DFT results

r2SCAN+D3(BJ)-ATM predicts that the (11-20) surface of VTlF2 (R-3m) (8.2 Å film) (remark: doubtful: the k-mesh, or the interpolation on it, may be too coarse) has a density of states N(E) averaged over approximately E_F ± 0.2 eV of 0.176 states/eV per atom.